tetragonal AlHf₂ in I4/mcm, #140
functional: r²SCAN
frequency of the lowest Γ-point optical mode (negative values denote imaginary frequencies): 80.52 1/cm

monoclinic lithium hydrogen selenide in Cc, #9, +1.6% [001] uniaxial strain, lateral dimensions fixed
functional: HSE06
frequency of the lowest Γ-point optical mode (negative values denote imaginary frequencies): 78.48 1/cm

cubic In₂Mg₆N in Fm-3m, #225
functional: PET-OMat-S (machine-learned potential)
frequency of the lowest Γ-point optical mode (negative values denote imaginary frequencies): 85.97 1/cm

orthorhombic ZnHgCd₂Te₄ in Pmm2, #25
functional: HSE06
frequency of the lowest Γ-point optical mode (negative values denote imaginary frequencies): 26.78 1/cm

tetragonal AlNi₂AgO₄ in I-42m, #121, biaxial ε∥ = +2.4%, (110) plane
functional: SevenNet-l3i5 (machine-learned potential)
frequency of the lowest Γ-point optical mode (negative values denote imaginary frequencies): 51.85 1/cm

rhombohedral SnAg₂Sb in R-3m, #166
functional: GGA-PBEsol
frequency of the lowest Γ-point optical mode (negative values denote imaginary frequencies): 54.46 1/cm

orthorhombic zinc metavanadate in Amm2, #38
functional: GGA-PBEsol
frequency of the lowest Γ-point optical mode (negative values denote imaginary frequencies): 47.46 1/cm
mean high-frequency relative permittivity: 4.115
static refractive index n(0) averaged over directions: 2.029

hexagonal AlZr₄C₂Sb in P-6m2, #187
functional: MACE-MPA-0 (machine-learned potential)
frequency of the lowest Γ-point optical mode (negative values denote imaginary frequencies): 71.85 1/cm

trigonal Cd₃MgS₄ in P3m1, #156
functional: r²SCAN
frequency of the lowest Γ-point optical mode (negative values denote imaginary frequencies): 35.76 1/cm
lattice thermal conductivity (κxx + κyy + κzz)/3 at 300 K: 10.29 W/m·K
phonon thermal conductivity κph in the plane normal to c at 300 K: 11.63 W/m·K
orientation-averaged phonon thermal conductivity at 300 K for isotopically pure material: 10.69 W/m·K

NbPdGe in P63mc
functional: PET-MAD-S 1.6 (machine-learned potential)
frequency of the lowest Γ-point optical mode (negative values denote imaginary frequencies): 110.9 1/cm

monoclinic KRbO₂ in C2/c, #15, +1.5% [001] uniaxial strain
functional: r²SCAN
frequency of the lowest Γ-point optical mode (negative values denote imaginary frequencies): 67.40 1/cm

rhombohedral Ga₆InP₇ in R3m, #160
functional: r²SCAN
frequency of the lowest Γ-point optical mode (negative values denote imaginary frequencies): 42.02 1/cm

orthorhombic AlAg₂Na₂ in Immm, #71
functional: r²SCAN
frequency of the lowest Γ-point optical mode (negative values denote imaginary frequencies): 64.50 1/cm

trigonal TiHf₂Se₄Te₂ in P3m1, #156
functional: rVV10
frequency of the lowest Γ-point optical mode (negative values denote imaginary frequencies): 17.83 1/cm

Sn4Te5 in I4/m
functional: MACE-MPA-0 (machine-learned potential)
frequency of the lowest Γ-point optical mode (negative values denote imaginary frequencies): -30.46 1/cm

orthorhombic InAuNiPd in Pmmm, #47, biaxial ε∥ = -3%, (001) plane
functional: HSE03
frequency of the lowest Γ-point optical mode (negative values denote imaginary frequencies): 88.79 1/cm